With r²SCAN, we obtain for ordered Sc₀.₄Ga₀.₆N (space group Pm) a formation energy of -1.1 eV/atom. With r2SCAN+rVV10, we obtain for Bi₃Ag₃NiSc (space group Amm2) a formation energy of -0.2 eV/atom. Calculations on NbAl₂O₅ (space group P1̄) with r²SCAN yield a formation energy of -3.0 eV/atom. Calculations on Nb₂SeS₂ (space group C222₁) with r2SCAN+rVV10 yield a formation energy of -1.3 eV/atom. With r2SCAN+U+rVV10, we obtain for NiBiY₂O₆ (space group P1) a formation energy of -2.6 eV/atom. With r2SCAN+U, we obtain for FeMnF₅ (space group Cmme) a formation energy of -2.7 eV/atom. With r2SCAN+U, we obtain for TaMnBaO₅ (space group P1̄) a formation energy of -3.0 eV/atom. With r2SCAN+U, we obtain for Fe₁₂BiO₁₉ (space group Ama2) a formation energy of -1.6 eV/atom. With r²SCAN, we obtain for Co7H (space group R-3m) a formation energy of 0.0 eV/atom. Calculations on IrO₂H (space group Pnma) with r2SCAN+rVV10 yield a formation energy of -0.8 eV/atom. Calculations on Pt2O3 (space group Ama2) with r²SCAN yield a formation energy of -0.5 eV/atom. With r²SCAN, we obtain for BaGeO₂ (space group R3̄m) a formation energy of -2.1 eV/atom. Calculations on Ru₂ZnO₅ (space group Cc) with r²SCAN yield a formation energy of -1.2 eV/atom. Calculations on Zr₃MgN₄ (space group I4/mmm) with r²SCAN yield a formation energy of -1.8 eV/atom. With r²SCAN, we obtain for TiHfLa₃LiO₉ (space group P3c1) a formation energy of -3.5 eV/atom. Calculations on GaBiO₃ (space group P6₃/mmc) with r²SCAN yield a formation energy of -1.5 eV/atom. Calculations on Bi3Fe2SbO10 (space group Pnnm) with r2SCAN+U+rVV10 yield a formation energy of -1.6 eV/atom. With r²SCAN, we obtain for Mn₂BaN₂ (space group C2/c) a formation energy of -0.7 eV/atom. Calculations on Sc₂MgO₄ (space group P1̄) with r2SCAN+U yield a formation energy of -3.6 eV/atom. Calculations on Sc10ZrO2N10 (space group C2/m) with r²SCAN yield a formation energy of -2.4 eV/atom. With r²SCAN, we obtain for CoP₂ (space group P2₁2₁2) a formation energy of -0.5 eV/atom. With r2SCAN+U, we obtain for RuCoLiO₄ (space group P4₁22) a formation energy of -1.5 eV/atom. With r²SCAN, we obtain for BiIn₂Na (space group P4/mmm) a formation energy of -0.2 eV/atom. With r²SCAN, we obtain for Cr₂TaC₂P (space group P6₃/mmc) a formation energy of -0.4 eV/atom.